DFT results

the reaction IrF* → Ir* + F* on Ir(111) by harmonic transition-state theory on rev-vdW-DF2 (remark: this method missed its lab check on barriers) => log10 of the forward rate constant in s⁻¹ at 200 °C -1.9, log10 of the forward rate constant in s⁻¹ at 300 °C 0.6, log10 of the forward rate constant in s⁻¹ at 400 °C 2.4, log10 of the reverse rate constant in s⁻¹ at 300 °C, per site at unit coverages 12.8
reaction BC* → B* + C* on Si-terminated tetragonal MoSi2(112) by harmonic transition-state theory on rev-vdW-DF2 (remark: this method missed its lab check on barriers; the saddle has no imaginary mode on a rigid slab; the surface itself rearranges) => log10 of the forward rate constant in s⁻¹ at 200 °C -6.1, log10 of the forward rate constant in s⁻¹ at 300 °C -2.8, log10 of the forward rate constant in s⁻¹ at 400 °C -0.4
the reaction CH3I* → CH3* + I* on Mo(110) by harmonic transition-state theory on optB88-vdW//rev-vdW-DF2 (remark: the same calculation in rev-vdW-DF2 missed its lab check on barriers) => log10 of the forward rate constant in s⁻¹ at 200 °C 10.6, log10 of the forward rate constant in s⁻¹ at 300 °C 11.0, log10 of the forward rate constant in s⁻¹ at 400 °C 11.3, log10 of the reverse rate constant in s⁻¹ at 300 °C, per site at unit coverages -7.3, log10 of the reaction probability per gas-surface collision at 300 °C 0.0
AlClF2(a) → AlClF(a) + F(a) on RhAl(110)-Al/Rh by harmonic transition-state theory on r²SCAN+rVV10//rev-vdW-DF2 (remark: the same calculation in rev-vdW-DF2 missed its lab check on barriers) => log10 of the forward rate constant in s⁻¹ at 200 °C 5.6, log10 of the forward rate constant in s⁻¹ at 300 °C 7.0, log10 of the forward rate constant in s⁻¹ at 400 °C 7.9, log10 of the reverse rate constant in s⁻¹ at 300 °C, per site at unit coverages 11.3, log10 of the reaction probability per gas-surface collision at 300 °C 0.0
CH3I(a) → CH3(a) + I(a) on the Al-terminated (110) face of Al3Ti by harmonic transition-state theory on optB88-vdW//rev-vdW-DF2 (remark: the same calculation in rev-vdW-DF2 missed its lab check on barriers) => log10 of the forward rate constant in s⁻¹ at 200 °C 7.3, log10 of the forward rate constant in s⁻¹ at 300 °C 8.2, log10 of the forward rate constant in s⁻¹ at 400 °C 8.8, log10 of the reverse rate constant in s⁻¹ at 300 °C, per site at unit coverages -4.0, log10 of the reaction probability per gas-surface collision at 300 °C -2.9
O-transfer step from adsorbed CCCH2CH(O)O to the W(110) surface, CCCH2CH(O)O* → CCCH2CHO* + O* by harmonic transition-state theory on r²SCAN+rVV10//rev-vdW-DF2 (remark: the same calculation in rev-vdW-DF2 missed its lab check on barriers) => log10 of the forward rate constant in s⁻¹ at 200 °C 7.7, log10 of the forward rate constant in s⁻¹ at 300 °C 8.8, log10 of the forward rate constant in s⁻¹ at 400 °C 9.5, log10 of the reverse rate constant in s⁻¹ at 300 °C, per site at unit coverages -0.5
reaction Al(CH3CH(CH2)CH3)2(acac)* → Al(CH3CH(CH2)CH3)2* + acac* on Al-terminated θ-CuAl2(001), acac: acetylacetonate by harmonic transition-state theory on RPBE//rev-vdW-DF2 (remark: DFT didn't follow the whole path) => log10 of the forward rate constant in s⁻¹ at 200 °C 1.0, log10 of the forward rate constant in s⁻¹ at 300 °C 3.3, log10 of the forward rate constant in s⁻¹ at 400 °C 5.0, log10 of the reaction probability per gas-surface collision at 300 °C -18.8
Al(CH3)2* → Al(CH3)* + CH3* on Al/Ni-terminated NiAl(110) by harmonic transition-state theory on optB88-vdW//rev-vdW-DF2 (remark: the same calculation in rev-vdW-DF2 missed its lab check on barriers) => log10 of the forward rate constant in s⁻¹ at 200 °C 6.8, log10 of the forward rate constant in s⁻¹ at 300 °C 7.7, log10 of the forward rate constant in s⁻¹ at 400 °C 8.2, log10 of the reverse rate constant in s⁻¹ at 300 °C, per site at unit coverages 11.8
MoOCl3(a) → MoOCl2(a) + Cl(a) on the Si-terminated (110) face of Mo3Si by harmonic transition-state theory on r²SCAN+rVV10//rev-vdW-DF2 (remark: the same calculation in rev-vdW-DF2 missed its lab check on barriers) => log10 of the forward rate constant in s⁻¹ at 200 °C 11.3, log10 of the forward rate constant in s⁻¹ at 300 °C 11.6, log10 of the forward rate constant in s⁻¹ at 400 °C 11.8, log10 of the reverse rate constant in s⁻¹ at 300 °C, per site at unit coverages 9.3, log10 of the reaction probability per gas-surface collision at 300 °C 0.0
reaction CH2N(a) → CH2(a) + N(a) on PtSi(011), Si termination, b < a < c axis convention by harmonic transition-state theory on r²SCAN+rVV10//rev-vdW-DF2 (remark: the same calculation in rev-vdW-DF2 missed its lab check on barriers; the surface itself rearranges; a much lower path may exist) => log10 of the forward rate constant in s⁻¹ at 200 °C -12.8, log10 of the forward rate constant in s⁻¹ at 300 °C -8.5, log10 of the forward rate constant in s⁻¹ at 400 °C -5.4
elementary step Zn(C2H5)(hfac)* → hfac* + Zn(C2H5)* over Ru(0001), hfac: hexafluoroacetylacetonate by harmonic transition-state theory on optB88-vdW//rev-vdW-DF2 (remark: the same calculation in rev-vdW-DF2 missed its lab check on barriers; the saddle has no imaginary mode on a rigid slab) => log10 of the forward rate constant in s⁻¹ at 200 °C 12.0, log10 of the forward rate constant in s⁻¹ at 300 °C 12.2, log10 of the forward rate constant in s⁻¹ at 400 °C 12.4, log10 of the reverse rate constant in s⁻¹ at 300 °C, per site at unit coverages 11.4, log10 of the reaction probability per gas-surface collision at 300 °C 0.0
SiN(CH3)2* + H* → HN(CH3)2* + Si* step on the Si-terminated (10-12) facet of TaSi2 by harmonic transition-state theory on RPBE//rev-vdW-DF2 (remark: the saddle is only one stage's, and another may be higher; DFT didn't follow the whole path) => log10 k_fwd (s⁻¹ per site, unit coverages) at 200 °C 0.0, log10 k_fwd (s⁻¹ per site, unit coverages) at 300 °C 2.4, log10 k_fwd (s⁻¹ per site, unit coverages) at 400 °C 4.0, log10 of the reverse rate constant in s⁻¹ at 300 °C, per site at unit coverages 5.3